Computed values

## NiHf4Ge4 (space group C2/m), (110)-oriented surface, 3.5 Å slab
DFT-r2SCAN results
density of states within about 0.2 eV of the Fermi energy: 0.786 states/eV per atom

## Ni2Pd (space group P-3m1), (10-10)-oriented surface, 9.0 Å slab
DFT-HSE06 results
density of states within about 0.2 eV of the Fermi energy: 0.284 states/eV per atom
DOS spin polarization near EF: -19.45 %
largest local magnetic moment (spin contribution): 1.375 Bohr magnetons